Within optB88-vdW, Ti8AgPdZn2 (I4/mmm) (remark: doubtful: it includes the strain energy of another functional's geometry) is found to have an energy of mixing from Ti4AgZn and Ti4PdZn in the P4/mmm structure of 6.115 meV/atom.